{"compound": "cubic zirconium pyrovanadate", "space_group": "No. 205", "system": "conduction electrons", "method": "r²SCAN + spin-orbit coupling", "Seebeck coefficient at 600 K (doping 1e+18 per cm³) [μV/K]": -672, "Seebeck coefficient at 600 K (doping 1e+19 per cm³) [μV/K]": -474, "Seebeck coefficient at 600 K (doping 1e+20 per cm³) [μV/K]": -280, "Seebeck coefficient at 600 K (doping 1e+21 per cm³) [μV/K]": -110}